Computed values

At the BEEF-vdW on rescaled rev-vdW-DF2 geometries level, O in place of one Si atom in the top plane of the Si-terminated C49-TiSi2(021) surface (axes a < c < b, O relaxes off the site) (remark: the same calculation in rev-vdW-DF2 missed its lab check on pure metals; the real surface would probably be partly covered by its own adatoms) shows an O-for-Si substitutional energy with μ(O) = E(H$_{2}$O, gas) − E(H$_{2}$, gas) and μ(Si) = E(solid Si) per atom of -1.09 eV and a solute segregation energy (zero at the corresponding site 5.4 Å deep, negative where this site is more stable) of -2.82 eV.

At the rev-vdW-DF2 level, one iodine atom incorporated on the aluminum sublattice in the outermost plane of the aluminum-terminated (110) face of Al$_{3}$Ta (off-site relaxation of I) (remark: this method missed its lab check on pure metals) shows a ΔE for host + HI(g) → host with I replacing one Al + ½ H$_{2}$(g) + Al(s) of -0.50 eV and a solute segregation energy (zero at the corresponding site 5.3 Å deep, negative where this site is more stable) of -4.32 eV.

At the RPBE on rescaled rev-vdW-DF2 geometries level, B in place of one Mo atom 5.2 Å below the Mo(111) surface (remark: the same calculation in rev-vdW-DF2 missed its lab check on pure metals) shows a substitution energy E$_{sub}$ with BH$_{3}$ gas minus 3/2 H$_{2}$ as the B reservoir and solid Mo as the Mo reservoir of 1.35 eV.

At the BEEF-vdW on rescaled rev-vdW-DF2 geometries level, Cl in place of one Mo atom 4.6 Å below the Mo/Si-terminated tetragonal MoSi2(110) surface (Cl relaxes off the site) (remark: the same calculation in rev-vdW-DF2 missed its lab check on pure metals) shows a ΔE for host + HCl(g) → host with Cl replacing one Mo + ½ H$_{2}$(g) + Mo(s) of 7.26 eV.